With r2SCAN, we obtain for one N atom captured by the Mo monovacancy in molybdenum monophosphide (MoP) [#187] (remark: not checked against measurements) a log₁₀ c_v for 50% N trapping at 100 °C (c_v in vacancies per host atom) of -12.5, a log₁₀ c_v for 50% N trapping at 400 °C (c_v in vacancies per host atom) of -7.2 and a log₁₀ c_v for 50% N trapping at 800 °C (c_v in vacancies per host atom) of -4.7. Calculations on one N atom captured by the Mo monovacancy in molybdenum hemicarbide (Mo2C) [#60] with r2SCAN+rVV10 on rescaled r2SCAN geometries (remark: not checked against measurements; the lowest interstitial has a host atom off its site, which may take a high barrier to reach; in the undisturbed crystal it would dissolve less, bind to vacancies more strongly and perhaps move faster) yield a log₁₀ c_v for 50% N trapping at 100 °C (c_v in vacancies per host atom) of -13.8, a log₁₀ c_v for 50% N trapping at 400 °C (c_v in vacancies per host atom) of -7.7 and a log₁₀ c_v for 50% N trapping at 800 °C (c_v in vacancies per host atom) of -4.8. With PBEsol on rescaled r2SCAN geometries, we obtain for one N atom captured by the C monovacancy in columbium carbide (NbC) [#225] (remark: not checked against measurements) a log₁₀ c_v for 50% N trapping at 100 °C (c_v in vacancies per host atom) of -63.3, a log₁₀ c_v for 50% N trapping at 400 °C (c_v in vacancies per host atom) of -34.6 and a log₁₀ c_v for 50% N trapping at 800 °C (c_v in vacancies per host atom) of -21.3.